Computed values

compound	system	method	remark	back-bond scission count per cell
β-Si3N4(0001) (6.0 NH2/nm², 6.0 NH/nm²) after uptake of 4.0 HCl/nm²	1.50 nm² supercell	r2SCAN+rVV10	-	0.0
aluminum (110) surface, bare before adsorption, with 26.7 × 10¹⁴ H atoms/cm² adsorbed	0.90 nm² supercell	r2SCAN+rVV10	a rebuilt layer, which a real surface needn't reach	40
fluorinated monoclinic HfO2(001) carrying 7.6 μ-F per nm², after 3.8 HF per nm² have adsorbed	1.05 nm² supercell	r2SCAN+rVV10	the starting surface has a lower form	0.0
a-TiO2(101) (a = anatase), initially bare, with 2.6 O per nm² each replaced by 2 Cl	1.16 nm² supercell	r2SCAN+rVV10	-	0.0